Computed values

Compound, Space group, System, Theory, Remark, Result
ScTaIr2, Cmmm, -, optB88-vdW, -, density of states N(E) averaged over approximately EF ± 0.2 eV 0.774 states/eV per atom; mean Fermi velocity ⟨vF⟩ 4.233 10⁵ m/s
BaRhSnGe2, I4mm, on the lattice of BaNiSnGe2, BEEF-vdW, -, density of states N(E) averaged over approximately EF ± 0.2 eV 0.378 states/eV per atom
Ta5V2, R-3m, -, GGA-PBEsol, -, density of states N(E) averaged over approximately EF ± 0.2 eV 1.442 states/eV per atom; modulus of rigidity (Hill average) 61.39 GPa; Hill-averaged Young's modulus 167.3 GPa; C11 286.6 GPa; C12 161.3 GPa; C13 163.8 GPa
CaPdZn, Imma, -, optPBE-vdW, -, density of states N(E) averaged over approximately EF ± 0.2 eV 0.543 states/eV per atom
ZrTiSe2Te2, P3m1, "+1% uniaxial strain along [11-20], other dimensions held", r2SCAN+rVV10, -, density of states N(E) averaged over approximately EF ± 0.2 eV 0.272 states/eV per atom
YZrF6, Fm-3m, -, HSE, -, density of states N(E) averaged over approximately EF ± 0.2 eV 0.820 states/eV per atom
rock-salt InSe, Fm-3m, +0.75% biaxial strain in the (001) plane, GGA-PBEsol, -, density of states N(E) averaged over approximately EF ± 0.2 eV 0.486 states/eV per atom; mean Fermi velocity ⟨vF⟩ 8.658 10⁵ m/s
HfZrW2Ge2, I4mm, on the lattice of HfZrV2Ge2, GGA-PBEsol, -, density of states N(E) averaged over approximately EF ± 0.2 eV 0.409 states/eV per atom
LaAuAl, P-62m, on the lattice of LaNiAl, GGA-PBEsol, doubtful, density of states N(E) averaged over approximately EF ± 0.2 eV 0.351 states/eV per atom
HfZrCTe, P63mc, -, HSE, -, density of states N(E) averaged over approximately EF ± 0.2 eV 0.191 states/eV per atom
MgInCu4, F-43m, -, LDA, -, density of states N(E) averaged over approximately EF ± 0.2 eV 0.440 states/eV per atom
V4GaSnC2, P-6m2, -, HSE12, -, density of states N(E) averaged over approximately EF ± 0.2 eV 0.336 states/eV per atom; modulus of rigidity (Hill average) 109.1 GPa; Hill-averaged Young's modulus 275.3 GPa; C11 310.2 GPa; C12 81.28 GPa; C13 165.9 GPa